DFT results

formula  symmetry  method  compression modulus [GPa]
CaB2SiO6  R-3  DFT-PBEsol  148
rhombohedral KIrS2  R3m  PBEsol+SOC  76
tetragonal SnC5Si2  I-4  GFN1-xTB (tight binding)  242
monoclinic Al7GaC2O8  Cm  SevenNet-0+D3(BJ) (machine-learned potential)  130